| Compound | Symmetry | System | Method | Result |
|---|---|---|---|---|
| rock-salt TiN | - | +1% biaxial strain in the (001) plane | GFN1-xTB (tight binding) | strain energy E_s 2.543 meV per atom; mean in-plane stress (negative in compression) 3.679 GPa |
| ordered Sn0.2Si0.8C | P3m1 | -2% uniaxial strain along [0001] | PBEsol | strain energy E_s 6.941 meV per atom; uniaxial tensile stress (negative in compression) -9.709 GPa |
| Pd3Nb2Se8 | Pbam | -3.6% biaxial strain in the (010) plane | PBE | strain energy E_s 13.53 meV per atom; mean in-plane stress (negative in compression) -2.675 GPa |
| InGaAl2P4 | R3m | -3% biaxial strain in the (0001) plane | PBEsol | strain energy E_s 21.86 meV per atom; mean in-plane stress (negative in compression) -5.623 GPa |
| Cu2Al3 | Immm | +1.6% uniaxial strain along [100] | EAM (force field) | strain energy E_s 2.222 meV per atom; uniaxial tensile stress (negative in compression) 3.356 GPa |
| InGaZnO4 | R3m | -1.2% uniaxial strain along [0001] | BLYP | strain energy E_s 0.899 meV per atom; uniaxial tensile stress (negative in compression) -1.877 GPa |
| ordered GaTe0.5Se0.5 | P3m1 | -0.8% biaxial strain in the (0001) plane | r²SCAN+D3(BJ) | strain energy E_s 1.271 meV per atom; mean in-plane stress (negative in compression) -0.890 GPa |
| Sr3Ti2SnO9 | P4/mmm | +1.2% uniaxial strain along [100] | MACE-MPA-0 (machine-learned potential) | strain energy E_s 1.387 meV per atom; uniaxial tensile stress (negative in compression) 2.848 GPa |